Calculated properties

At the SCAN level, Nb5MoC3B3 (space group P3m1) (at a pressure of 7.5 GPa) shows a density of states within about 0.4 eV of the Fermi level of 0.406 states/eV per atom.

According to LDA, Mn9PtNi2 (space group P4/mmm) (remark: not the ground state; doubtful) has a density of states within about 0.4 eV of the Fermi level of 0.982 states/eV per atom, a spin polarisation near the Fermi level of -0.20 % and a largest spin moment on one atom of 2.196 μB.

At the PBEsol level, ZrTiH2 (space group Pm) (-1.5% biaxial strain in the (001) plane) shows a density of states within about 0.4 eV of the Fermi level of 0.627 states/eV per atom.

At the PBE level, SrHfRu2Ge2 (space group Pmn21) ([010] axis strained uniaxially by -1%) shows a density of states within about 0.4 eV of the Fermi level of 0.599 states/eV per atom, an energy relative to the unstrained cell of 0.487 meV/atom and a uniaxial stress, positive in tension of -0.630 GPa.

At the PW91 level, RhCo (space group P-3m1) ([11-20] axis strained uniaxially by +1%) shows a density of states within about 0.4 eV of the Fermi level of 1.300 states/eV per atom and a largest spin moment on one atom of 1.734 μB.

According to PBE, MoReS3Se (space group P-6m2) has a density of states within about 0.4 eV of the Fermi level of 0.385 states/eV per atom.

According to WC, Ti3C2Si (space group P63/mmc) has a density of states within about 0.4 eV of the Fermi level of 0.313 states/eV per atom.

At the PBE level, Sn5Ge7 (space group P3) ([0001], [11-20] shear strain component = +3.6%) shows a density of states within about 0.4 eV of the Fermi level of 0.125 states/eV per atom, an energy relative to the unstrained cell of 2.976 meV/atom and a shear stress of 0.908 GPa.

According to PBE, Cr3O (space group P-31c) has a density of states within about 0.4 eV of the Fermi level of 1.125 states/eV per atom.

At the PBE+D3(BJ) level, Bi (space group Fmmm) shows a density of states within about 0.4 eV of the Fermi level of 0.570 states/eV per atom and a highest zone-centre vibration of the computed cell of 92.78 cm⁻¹.

According to r2SCAN, CuZnO2 (space group P3m1) ([1-100], [0001] shear strain component = +1.12%) has a density of states within about 0.4 eV of the Fermi level of 0.684 states/eV per atom, an energy relative to the unstrained cell of 0.098 meV/atom and a shear stress of 0.247 GPa.

At the r2SCAN+rVV10 level, Hf3Nb2O10 (space group I4/mmm) (remark: doubtful: the average over energy may be far from the value at the Fermi level itself, and can even change the other way) shows a density of states within about 0.4 eV of the Fermi level of 0.544 states/eV per atom.

At the r2SCAN level, Cu3PS4 (space group Pc) shows a density of states within about 0.4 eV of the Fermi level of 0.456 states/eV per atom and an energy relative to the Pmn21 order of 147.9 meV/atom.

At the PBEsol level, Ti8Mo4CN3 (space group P-3m1) shows a density of states within about 0.4 eV of the Fermi level of 0.874 states/eV per atom.

At the GFN1-xTB (tight binding) level, NbW3S8 (space group P-6m2) (remark: doubtful: the average over energy may be far from the value at the Fermi level itself, and can even change the other way) shows a density of states within about 0.4 eV of the Fermi level of 0.263 states/eV per atom.

According to PBE+D3(BJ), WMo3Te8 (space group Pm) ([010] axis strained uniaxially by +1%) has a density of states within about 0.4 eV of the Fermi level of 0.346 states/eV per atom, an energy relative to the unstrained cell of 0.771 meV/atom and a uniaxial stress, positive in tension of 1.056 GPa.

According to LDA, ZrMoSi4 (space group P2) has a density of states within about 0.4 eV of the Fermi level of 0.292 states/eV per atom.

According to r2SCAN, Ta4Nb4SiCN4 (space group C222) has a density of states within about 0.4 eV of the Fermi level of 0.392 states/eV per atom.

At the PBE level, In5GaSb6 (space group C2/m) (at 2 GPa) (remark: doubtful) shows a density of states within about 0.4 eV of the Fermi level of 0.531 states/eV per atom.

At the vdW-DF-cx level, ZrTa2C3 (space group C2/c) shows a density of states within about 0.4 eV of the Fermi level of 0.285 states/eV per atom and an energy relative to the Immm order of 0.017 meV/atom.

At the PBEsol level, VW3Ge2Si6 (space group Cm) (+2% biaxial strain parallel to (100), zero out-of-plane strain) shows a density of states within about 0.4 eV of the Fermi level of 0.271 states/eV per atom, an energy relative to the unstrained cell of 16.11 meV/atom and a mean in-plane stress, positive in tension of 9.200 GPa.

According to PBE, CsKNO8Cl (space group I-4m2) (remark: doubtful: the average over energy may be far from the value at the Fermi level itself, and can even change the other way) has a density of states within about 0.4 eV of the Fermi level of 0.639 states/eV per atom.

At the PBE level, Fe5NiTe6 (space group P-3m1) shows a density of states within about 0.4 eV of the Fermi level of 1.036 states/eV per atom, a spin polarisation near the Fermi level of -36.12 % and a largest spin moment on one atom of 1.942 μB.

According to r2SCAN, Nd2MnO4 (space group Fmmm) has a density of states within about 0.4 eV of the Fermi level of 0.470 states/eV per atom and a largest spin moment on one atom of 3.134 μB.

At the PW91 level, Co3NiSi8 (space group R-3m) (at a pressure of 20 GPa) shows a density of states within about 0.4 eV of the Fermi level of 0.241 states/eV per atom.

At the PBEsol level, delta-MoN (space group P63mc) shows a density of states within about 0.4 eV of the Fermi level of 0.403 states/eV per atom.

At the PBE level, ScB12 (space group Fm-3m) (-1.5% biaxial strain in the (110) plane) shows a density of states within about 0.4 eV of the Fermi level of 0.078 states/eV per atom.

At the LDA level, Mo5B6 (space group Cmmm) shows a density of states within about 0.4 eV of the Fermi level of 0.398 states/eV per atom.

According to PBE, NbPt3S6Se2 (space group P2/m) (at a pressure of 6 GPa) (remark: doubtful) has a density of states within about 0.4 eV of the Fermi level of 0.365 states/eV per atom.

At the PBE+U level, CaCuFe4O8 (space group R3m) shows a density of states within about 0.4 eV of the Fermi level of 0.216 states/eV per atom, a spin polarisation near the Fermi level of 99.56 % and a largest spin moment on one atom of 4.020 μB.

According to PBEsol, Co4NiSi10 (space group Immm) (-0.8% biaxial strain parallel to (001)) has a density of states within about 0.4 eV of the Fermi level of 0.291 states/eV per atom, an energy relative to the unstrained cell of 1.635 meV/atom and a mean in-plane stress, positive in tension of -2.665 GPa.

According to rSCAN, ReMoWS9 (space group P3m1) (remark: doubtful) has a density of states within about 0.4 eV of the Fermi level of 0.468 states/eV per atom.